DFT results

With CCSD(T)//ωB97X-D3(BJ), we obtain for the reaction Si(NH2)2(g) + e⁻ → Si(NH2)(g) + NH2⁺(g) + 2e⁻ (remark: not checked against measurements) an Eth (thermochemical, 0 K) of 15.38 eV.
Calculations on an isolated system of one neutral silicon atom and one neutral osmium atom (lowest state found, impact parameter b = 0, vs. Ecm) with scalar-relativistic Hartree-Fock (remark: not checked against measurements) yield a r_min(E = 1000 eV) of 0.568 Å and a r_min(E = 3000 eV) of 0.398 Å.
With PBE0-D3(BJ)//ωB97X-D3(BJ), we obtain for the reaction CF3NO(g) + e⁻ → CF3⁺(g) + NO(g) + 2e⁻ (parent molecule: trifluoronitrosomethane) an Eth (thermochemical, 0 K) of 10.65 eV.
With scalar-relativistic MP2, we obtain for an isolated pair of neutral Si and Pb atoms (lowest electronic state found, head-on collision, by centre-of-mass energy) (remark: not checked against measurements; lacks spin-orbit coupling, which matters here) a r_min(E = 1 eV) of 1.869 Å, a r_min(E = 3 eV) of 1.770 Å, a r_min(E = 10 eV) of 1.585 Å, a r_min(E = 30 eV) of 1.351 Å and a r_min(E = 100 eV) of 1.072 Å.
Calculations on Si substituting for Ga neighboring Mg substituting for Zn (SiGa–MgZn) in IGZO (P2/m, #10) (Ga and Zn ordered in rows, charge +1, atom: Si with 4 O at 1.63 to 1.68 Å, part of the defect) with r2SCAN meta-GGA yield a net Bader charge on Si in the ground state of 3.20 e.
Calculations on B substituting for Al (BAl) in corundum (alumina) (dopant-favourable growth limit, (Δμ_B, Δμ_Al) = (-0.16, -1.77) eV with respect to the elements) with r2SCAN with HSE06 band edges (remark: not checked against measurements) yield a formation energy in the +3 charge state with the Fermi level at the valence band maximum of 0.48 eV, a formation energy in the +2 charge state with the Fermi level at the valence band maximum of 0.93 eV, a formation energy in the 0 charge state with the Fermi level at the valence band maximum of 2.04 eV, a formation energy in the -1 charge state with the Fermi level at the valence band maximum of 9.07 eV, a formation energy in the -2 charge state with the Fermi level at the valence band maximum of 16.23 eV and an E_form (EF at midgap) of 2.04 eV.
Calculations on the reaction MoO2(CH3)Br* + H* → MoO2Br* + CH4* on the Mo(111) surface with harmonic transition-state theory on RPBE//rev-vdW-DF2 yield a log10 of the forward rate constant in s⁻¹ at 200 °C, per site at unit coverages of 5.7, a log10 of the forward rate constant in s⁻¹ at 300 °C, per site at unit coverages of 7.2, a log10 of the forward rate constant in s⁻¹ at 400 °C, per site at unit coverages of 8.2 and a log10 of the reverse reaction rate per site in s⁻¹ at unit coverages and 300 °C of 3.1.
Calculations on N in place of O at the head-to-tail 90° domain wall on (011) in polar orthorhombic (Pca21) HfO2 (a twin that exchanges b and c, by the operation (a,c,b), charge -1, defect at (0.25, 0.75, 0.25) of the non-polar parent's cell, O site 3-fold in one domain and 4-fold in the other, one defect per 74 Å² of wall) with r2SCAN+rVV10 yield a d_min(N) at the lowest-energy domain-wall site of 2.05 Å, a net atomic charge of N from Bader analysis, most stable site at the DW of -1.74 e, a shortest bond distance around N in the more stable domain of 2.06 Å and a Bader charge on N in the energetically favored domain of -1.74 e.
With TASK, we obtain for a stack of Al-doped HfO2/SiO2 on Si(001) (interface 1, the upper (001) face of Si against SiO2) (remark: one small model of the interface; the same calculation in HSE06 missed its lab check) a valence band offset of silicon with amorphous SiO2, as VBM of silicon minus VBM of the amorphous SiO2 of 3.37 eV and an E_CBM(a-SiO2) − E_CBM(Si) of 4.12 eV.
Calculations on a Cu substitutional (CuC) in diamond (carbon) with HSE06 hybrid DFT (remark: less sure for a partly filled d or f shell; the host's gap may be too narrow; this method missed its lab check) yield a (0/+) defect level above the top of the valence band of 0.78 eV, a (0/+) defect level below the bottom of the conduction band of 4.52 eV, a (-/0) defect level above the top of the valence band of 2.74 eV, a (-/0) defect level below the bottom of the conduction band of 2.56 eV, a (2-/-) defect level above the top of the valence band of 4.00 eV and a (2-/-) defect level below the bottom of the conduction band of 1.30 eV.
Calculations on perovskite SrTiO3 with 1 Ca for Sr in 8 formula units (stress-free, space group P1, pseudocubic axes a ≤ b ≤ c, single domain at 0 K and fixed strain) with r2SCAN+rVV10 with PBEsol's Born charges and ε∞ (remark: this method missed its lab check; a very soft mode makes the permittivity uncertain along one axis; functionals disagree on whether it's polar; the cell is polar, so this may be a frozen ferroelectric's response; omits the quantum motion that keeps real SrTiO3 non-polar) yield a ⟨εs⟩ of 560, a static κ along the a axis of 408, a total (electronic + ionic) dielectric constant along b of 381 and a c-axis static dielectric constant of 900.
With scalar-relativistic Hartree-Fock, we obtain for an isolated pair of neutral Sr and Lu atoms (lowest electronic state found, relative to the separate atoms) (remark: not checked against measurements) a two-body interaction energy at 1.4 Å separation of 49.23 eV, a two-body interaction energy at 1.5 Å separation of 35.21 eV, a two-body interaction energy at 1.6 Å separation of 25.49 eV, a two-body interaction energy at 1.8 Å separation of 13.68 eV, a two-body interaction energy at 2 Å separation of 7.626 eV and a two-body interaction energy at 2.2 Å separation of 4.314 eV.